Simulation summary

Boltzmann equation in the hybrid HSE06 run on tetragonal Cd2SnGeP4 (space group I-4) finished: wave-like tunneling fraction of κL at 300 K from the Boltzmann transport equation with HSE06 = 0.00 %, ratio of κL along the most conductive direction to that along the least conductive at 300 K (Boltzmann transport, HSE06) = 1.06, lowest directional lattice thermal conductivity at 300 K from the Boltzmann transport equation with HSE06 = 14.91 W m-1 K-1, HSE06 mean relative line width of the phonon modes at 300 K from the Peierls-Boltzmann equation = 0.60 %, average lattice thermal conductivity at 300 K (HSE06) = 15.5 W m-1 K-1
DFT (r2SCAN) run on orthorhombic Ba8Pt5 (space group Amm2) finished: middle principal plasma frequency normalised by the highest = 0.88, total solar absorptance of a smooth, flat surface = 55 %, daylight transmittance at a film thickness of 10 nm = 59 %, plasmonic quality factor −ε1/ε2 at 633 nm = 0.02, R at 633 nm = 35 %, ΔR between polarizations at 633 nm = 9 points
DD-r2SCANH run on orthorhombic Sc2TiO5 (space group Pnma) finished: calculated energy band gap = 5.5 eV
DFT (r2SCAN) run on monoclinic Sr2La2Cr3MoO12 (space group C2/m), (20-3) face finished: γ_surf = 1.5 J m-2
r2SCAN+U run on double perovskite strontium copper tellurate finished: formation enthalpy = -2.1 eV per atom
r2SCAN+rVV10 run on triclinic MgP4O6Cl10 (space group P-1) finished: ρ = 2.13 g cm⁻³, energy above the lowest-energy combination of other phases = -16 meV/atom, cohesive energy per atom = 3.85 eV per atom [expt.: density 2.04 g/cm³ (single crystal, X-ray density, X-ray diffraction)]
PBEsol+DMFT at 600 K with no U on the anions run on α-sodium ferrite (space group R-3m) finished: DMFT absorption onset (α = 5 μm⁻¹) in the insulating state = 3.7 eV, absorption coefficient at a wavelength of 633 nm from dynamical mean-field theory = 0.0 per μm, R(633 nm) from DMFT = 9 %, paramagnetic band gap in the DMFT optical calculation = 3.3 eV, solar-weighted absorptance of the 200-nm-thick insulator film from dynamical mean-field theory = 1 %
DFT (r2SCAN) run on chalcopyrite copper indium diselenide (space group I-42d), (111) face finished: γ_surf = 0.5 J m-2